Calculated properties

| Compound | Space group | Theory | Result |
|---|---|---|---|
| Ru2PtNiAl4 | P4mm | PBEsol | C33 348.8 GPa; C44 109.1 GPa; ν_VRH 0.293; longitudinal sound speed in the polycrystalline material 6.082 km/s; shear sound speed (polycrystalline) 3.289 km/s; θ_D^el 463.7 K |
| V₈Co | I4/mmm, #139 | PBEsol | C33 305.2 GPa; C44 39.03 GPa; ν_VRH 0.379; longitudinal sound speed in the polycrystalline material 6.408 km/s; shear sound speed (polycrystalline) 2.828 km/s; θ_D^el 409.5 K |
| LaPdGeP | P4/nmm, #129 | PBEsol | C33 161.2 GPa; C44 30.87 GPa; ν_VRH 0.316; longitudinal sound speed in the polycrystalline material 4.465 km/s; shear sound speed (polycrystalline) 2.318 km/s; θ_D^el 281.4 K |
| Ti₄C₃As | P6₃/mmc, #194 | PBEsol | C33 346.6 GPa; C44 168.6 GPa; ν_VRH 0.265 |
| Sc₄WRu₅ | P4/mmm, #123 | PBEsol | C33 292.1 GPa; C44 68.76 GPa; ν_VRH 0.308; longitudinal sound speed in the polycrystalline material 5.500 km/s; shear sound speed (polycrystalline) 2.897 km/s; θ_D^el 385.9 K |
| Ta2Pd | P4/nmm | PBEsol | C33 290.4 GPa; C44 93.87 GPa; ν_VRH 0.346; longitudinal sound speed in the polycrystalline material 4.513 km/s; shear sound speed (polycrystalline) 2.192 km/s; θ_D^el 287.4 K |
| VGe2 | P6222 | HSE06 | C33 397.6 GPa; C44 120.2 GPa; ν_VRH 0.194; longitudinal sound speed in the polycrystalline material 6.492 km/s; shear sound speed (polycrystalline) 3.999 km/s; θ_D^el 542.8 K |
| MgRh₅Zn₄ | P4/mmm, #123 | PBEsol | C33 238.6 GPa; C44 109.6 GPa; ν_VRH 0.309; longitudinal sound speed in the polycrystalline material 5.355 km/s; shear sound speed (polycrystalline) 2.813 km/s; θ_D^el 394.0 K |
| Ta8Cr | I4/mmm | PBEsol | C33 311.1 GPa; C44 67.39 GPa; ν_VRH 0.353; longitudinal sound speed in the polycrystalline material 4.311 km/s; shear sound speed (polycrystalline) 2.054 km/s; θ_D^el 267.7 K |
| Ta₃RhPt₂ | P4/mmm, #123 | r2SCAN | C33 455.7 GPa; C44 145.6 GPa; ν_VRH 0.314; longitudinal sound speed in the polycrystalline material 4.779 km/s; shear sound speed (polycrystalline) 2.488 km/s; θ_D^el 329.2 K |
| Mg4Pt3 | R-3m | PBEsol | C33 148.3 GPa; C44 36.58 GPa; ν_VRH 0.328; longitudinal sound speed in the polycrystalline material 4.034 km/s; shear sound speed (polycrystalline) 2.040 km/s; θ_D^el 263.5 K |
| LaRhSb₂ | P4/nmm, #129 | PBEsol | C33 97.57 GPa; C44 49.18 GPa; ν_VRH 0.288; longitudinal sound speed in the polycrystalline material 3.961 km/s; shear sound speed (polycrystalline) 2.161 km/s; θ_D^el 248.1 K |
| Be₂GeSiP₄ | I4̄, #82 | r2SCAN | C33 172.6 GPa; C44 88.90 GPa; ν_VRH 0.193; longitudinal sound speed in the polycrystalline material 8.103 km/s; shear sound speed (polycrystalline) 4.997 km/s; θ_D^el 637.5 K |
| Ta₄VMn₅ | P4/mmm, #123 | PBEsol | C33 497.3 GPa; C44 80.53 GPa; ν_VRH 0.309; longitudinal sound speed in the polycrystalline material 5.606 km/s; shear sound speed (polycrystalline) 2.949 km/s; θ_D^el 413.4 K |
| Hf₅Ru₄Ni | P4/mmm, #123 | PBEsol | C33 283.4 GPa; C44 78.26 GPa; ν_VRH 0.315; longitudinal sound speed in the polycrystalline material 4.761 km/s; shear sound speed (polycrystalline) 2.475 km/s; θ_D^el 325.0 K |
| Ta₂Nb₄MoC₇ | R3̄m, #166 | PBEsol | C33 563.3 GPa; C44 258.8 GPa; ν_VRH 0.235 |